Computed values

Calculations on Ni_i in columbium carbide (Fm-3m) with DFT-r2SCAN (remark: not checked against measurements) yield a dissolution energy of Ni, referenced to bulk Ni of 3.72 eV. Calculations on an isolated In adatom on Rh(111) (before reaction with the surface) with r2SCAN+rVV10 (remark: this method missed its lab check; the slab's magnetism may be an artefact) yield an energy released on adsorbing a free atom from vacuum (positive if exothermic) of 3.73 eV. With HSE06 on r2SCAN geometries, we obtain for an O atom (bonded to 2 Ga and 2 Zn; to 2 Ga and 1 Zn without the defect; 3.01 Å from the defect) at an O vacancy (charge 0; the missing O was bonded to 2 In and 1 Ga; nearest metals Ga at 1.5 Å, In at 1.7 Å, In at 2.2 Å, Ga at 3.3 Å and Ga at 3.5 Å) in a-In–Ga–Zn–O with cation ratio In:Ga:Zn = 1:1:2 (remark: such values missed their lab check; a learned potential made the glass) a NQCC C_Q for ¹⁷O of 3.26 MHz. With DFT-r2SCAN, we obtain for O on C's site next to Sn on C's site in C (Fd-3m) (charge -2, C1 but nearly Cs symmetry, local vibrational mode: the only one found about its light atoms, mainly a stretch of C-O) a fractional contribution of the defect's oxygen atom to the kinetic energy of the mode of 0.49, a fractional contribution to the mode kinetic energy from a C neighbour 1.26 Å away from the O of the defect of 0.47 and a tilt of the defect O atom's oscillation direction away from ⟨111⟩ of 3 °. With harmonic transition-state theory on r2SCAN+rVV10//rev-vdW-DF2, we obtain for SiH3N(CH3)2* → SiH2N(CH3)2* + H* on Ni/Si-terminated NiSi(111) with 1.9 acac per nm² (1.54 nm² cell, acac: acetylacetonate) (remark: the same calculation in rev-vdW-DF2 missed its lab check on clean surfaces' barriers; the saddle has no imaginary mode on a rigid slab; may be too fast, as any rise to the separated fragments isn't counted) a decadic logarithm of the reactive sticking coefficient at 300 °C in the absence of blocking by the layer of -2.1. With PBEsol ΔSCF on r2SCAN+rVV10 geometries, we obtain for a surface Zr atom (bonded to 6 O, and to C of the adsorbate; 1.8 Å below the adsorbate-free surface's top heavy atom) beside intact adsorbed AlEt3 on (-111)-oriented monoclinic ZrO2 after surface hydroxylation (4.5 × 10¹⁴ OH/cm² in bridging sites) (surface coverage 0.75 nm⁻²) (remark: its lab check passed, but had no case like this; its calibration, in a metal, may not carry over; a bond of the surface opens; less sure, as electrons probably drifted into a level that the hole pulls down; less sure for a transition metal in a compound) a Zr 3d5/2 binding energy (referenced to the vacuum level of the adsorbate-free surface, calibrated to one measured line) of 185.79 eV. Calculations on Pd_Ga in beta-gallium sesquioxide (C2/m) (charge state 0, total spin 1/2, Ga site with CN = 6 (avg. Ga–O 2.00 Å), point group ≈ C1) with PBEsol on HSE06 geometries yield a N↑ − N↓ summed over all Ga atoms of 0.02 electrons, a N↑ − N↓ summed over all O atoms of 0.42 electrons and a N↑ − N↓ summed over all Pd atoms of 0.56 electrons. With DD-PBE0 on HSE06 geometries, we obtain for the Cl_O-La_Al associate in sapphire (aluminum(III) oxide) (charge 0, spin 1/2, about C1 symmetry, nucleus: Al with 6 O at 1.80 to 2.03 Å, 4.9 Å from the atom with the most spin) (remark: this charge is never the stable one; the isotropic part lacks core polarization) an isotropic ²⁷Al HFCC of 36.5 MHz and a ²⁷Al dipolar hyperfine coupling b (A∥ = a_iso + 2b) of 1.37 MHz. Calculations on a Zn atom (bonded to 4 O; 2.56 Å from the defect) at interstitial H (charge -1; as H on metal; nearest metals Ga at 1.9 Å, Ga at 2.0 Å, In at 2.0 Å, Zn at 2.6 Å and In at 3.3 Å) in a-In–Ga–Zn–O with cation ratio In:Ga:Zn = 2:3:1 with DFT-r2SCAN (remark: not checked against measurements; a learned potential made the glass; usually not the lowest form at this charge; without the cell's charged background, about 0.2 eV higher per unit of positive charge; with the core hole its sign may differ) yield a Zn 1s XPS binding energy shift (initial-state approximation) referenced to the mean of all Zn sites in the defect-free film of 0.23 eV and a ΔEB(Zn 1s, initial state) with respect to the same site in the defect-free cell of 0.09 eV. Calculations on near-interface N_O in an a-SiO2/a-InGaZnO4 stack (at a depth of 3.0 Å in amorphous InGaZnO4 from interface 1, with 1 Ga, 1 In and 2 Zn nearest neighbors) with DFT-HSE06 (remark: one site in one model; a metastable level; the glass itself may hold the carrier; includes a wider rearrangement of the stack; not converged with the cell's size; its depth differs with its charge; this method missed its lab check; includes rebonding) yield a vertical CTL (0 → +1) referenced to the VBM of a-InGaZnO4 of 0.09 eV, a Franck-Condon relaxation energy in charge state +1 after the vertical transition from 0 of 2.44 eV and a ΔQ (+1/0) of 15.3 amu^½ Å. With RPBE, we obtain for 4-atom Ni nucleus on a Pt(111) substrate (before reaction with the surface) (remark: the same calculation in r2SCAN+rVV10 missed its lab check) an energy change on going from the flat-lying to the heaped or upright form of 0.52 eV. With DFT-r2SCAN, we obtain for InAlP2 in space group P-4m2 doped to 6.8×10²⁰ cm⁻³ with Se on the P sublattice (3.12% of sites) (chemically ordered alloy, periodic neutral impurities, r2SCAN lattice of the undoped host, spin-orbit coupling neglected) (remark: not checked against measurements) an EC at 0.21 of ΓZ minus E_CBM (undoped host) of 0.133 eV, a doped-minus-undoped energy of the conduction valley at 0.21 of the way from Γ to Z relative to the conduction band edge of -0.005 eV, an energy of the R-point conduction-band valley above the conduction-band minimum (undoped host) of 0.264 eV and a shift on doping of the R conduction valley relative to the conduction band minimum of -0.026 eV. Calculations on Sb on La's site in hexagonal La2O3 (P-3m1) (net spin 1 μB at charge +1 and 0 μB at charge 0) with DD-r2SCAN (remark: one charge is never the lowest (negative U); such barriers missed their lab check, and real ones can be far lower) yield a classical activation energy for electron capture at charge +1, from the CC diagram of 1.15 eV and a nonradiative electron capture barrier in the Marcus approximation, charge state +1 before capture of 1.22 eV. Calculations on the recoil ejection of SiF from the surface of initially bare β-Si3N4(10-10), then modified (added HF: 0.8 per nm²) (SiF launched as a whole with 15.37 eV along the outward normal, its Si having 3 bonds to surface N and lying 1.58 Å below the outermost atom, 1.32 nm² surface cell, T = 0 K, single trajectory) with r2SCAN molecular dynamics yield a restoring force on SiF at 6.87 fs of 8.58 eV/Å, a restoring force on SiF at 14.23 fs of 9.80 eV/Å, a restoring force on SiF at 24.31 fs of 5.50 eV/Å, a restoring force on SiF at 37.81 fs of 2.29 eV/Å, a restoring force on SiF at 52.81 fs of 1.88 eV/Å and a restoring force on SiF at 72.31 fs of 0.83 eV/Å. With DFT-r2SCAN, we obtain for dissolved In in Ni2Al3 (P-3m1) (rich limits set by the pure elements or spontaneous vacancies, ignoring other compounds) (remark: this method missed its lab check; this route is in doubt) a Q (V_Ni mechanism, equilibrium, Ni-rich, from the most stable site) of 6.78 eV, an equilibrium Ea for Al-vacancy-assisted diffusion from the ground-state site, Ni-rich of 2.87 eV, an equilibrium Ea for Ni-vacancy-assisted diffusion from the ground-state site, Al-rich of 2.53 eV and a Q (V_Al mechanism, equilibrium, Al-rich, from the most stable site) of 3.93 eV. With r2SCAN+rVV10, we obtain for Pca2₁ Hf0.25Zr0.75O2 with 12.5% Sc on cation sites, compensated by vacancies on 3.12% of O sites (σ = 0, single SQS configuration, Zr21Hf7Sc4O62) (remark: not checked against measurements) an orientationally averaged ε∞ of 4.87. With HSE06 on r2SCAN geometries, we obtain for an O atom (bonded to 3 Ga; 2.80 Å from the defect) at an O vacancy with one H 3.6 Å away (charge -1; as H on metal; the missing O was bonded to 2 Ga and 1 Zn; the metals nearest to the vacant site are Ga at 1.5 Å, Ga at 1.6 Å, Zn at 2.1 Å, Ga at 3.2 Å and Ga at 3.2 Å) in amorphous Ga-Zn oxide (Ga:Zn = 2:1) (remark: such values missed their lab check; a learned potential made the glass; metals trap two of the electrons; includes a lasting rearrangement of the glass) a NQCC C_Q for ¹⁷O of 5.97 MHz. With optB88-vdW on rev-vdW-DF2 geometries, we obtain for an ordered monolayer of the amine C8H19N (R-NH2 → RNH2*, R = octyl) on clean Nb(110) (molecules packed at 4.34 per nm², 1 to a cell) (remark: this kind of calculation missed its lab check; such changes were mostly too negative; noisy by about 0.05 eV) a ΔWF upon coating of -2.58 eV. With HSE06 on r2SCAN geometries, we obtain for an O atom (bonded to 1 In, 1 Ga and 2 Zn; 2.92 Å from the defect) at an O vacancy holding one H (charge -1; as H on metal; the missing O was bonded to 3 In and 1 Zn; nearest metals In at 1.8 Å, In at 2.2 Å, Zn at 2.2 Å, In at 2.3 Å and Zn at 3.7 Å) in amorphous In-Ga-Zn oxide (In:Ga:Zn = 2:1:2) (remark: such values missed their lab check; a learned potential made the glass; it may ionize in a larger cell; metals trap two of the electrons, and in HSE06 such forms are almost never as stable as charge +1) a NQCC C_Q for ¹⁷O of -3.05 MHz. Calculations on thermal ALD of Ni on Ni(111) from Ni(CH2CHCH2)Cp, then H2 (doses: 10 Pa for 2 s then 100 Pa for 10 s, with 5 s purges) with a mean-field microkinetic model on rev-vdW-DF2 (worse than guessing on published processes) (remark: this model missed its lab check; the model has no sink for the precursor's carbon, so any that stays limits growth; self-limited growth, with solid C favoured) yield a net areal density of Ni atoms added per cycle at 200 °C of 0.23 atoms/nm². Calculations on Ag_Pb in rock salt lead monoselenide (chemical potentials referenced to the elemental phases) with DFT-HSE06 (remark: not checked against measurements) yield a formation energy ΔEf with the Fermi level at the center of the bandgap of 0.86 eV, a favoured charge state with the Fermi energy at the middle of the band gap of -1 e and a formation energy in the -1 charge state with the Fermi level at the valence band maximum of 1.22 eV. Calculations on the reaction Zr(MeCp)2* → Zr(cyclo[C(CH2)CHCHCHCH])(MeCp)* + H* on Al-terminated D023-ZrAl3(110) with optB88-vdW//rev-vdW-DF2 (remark: this method puts whole depositions too far uphill) yield a reaction energy for separately adsorbed reactants and products of 0.44 eV. With transition-state theory on r2SCAN+rVV10 with PBEsol's prefactor, we obtain for an isolated Si adatom on Mo(100) (remark: this method missed its lab check on barriers; the slab's magnetism may be an artefact; the prefactor is assumed, and may be tenfold off) a site-exchange rate per path with a top-layer atom, 25 °C of 8.3e-22 s⁻¹, a site-exchange rate per path with a top-layer atom, 100 °C of 5.6e-15 s⁻¹, a site-exchange rate per path with a top-layer atom, 250 °C of 3.4e-07 s⁻¹ and a site-exchange rate per path with a top-layer atom, 400 °C of 0.0071 s⁻¹. Calculations on an O atom (bonded to 3 Al at 1.74 to 1.84 Å; 2.1 Å from the defect's centre; 1.8 Å into the amorphous Al2O3 from the interface) at an O vacancy (charge 0; 0.5 Å into the amorphous Al2O3 from the interface) in a stack of Al2O3 on SiO2 (both amorphous) with PBEsol ΔSCF on HSE06 geometries (remark: atoms' shifts narrowly missed their lab check; one small model of the interface) yield an O 1s chemical shift from the average binding energy in the bulk-like region of the amorphous Al2O3 in the absence of the defect of 0.15 eV, an initial-state contribution to the O 1s core-level shift relative to the mean line position inside defect-free amorphous Al2O3 of 0.20 eV and a final-state contribution to the O 1s core-level shift relative to the mean line inside defect-free amorphous Al2O3 of -0.05 eV.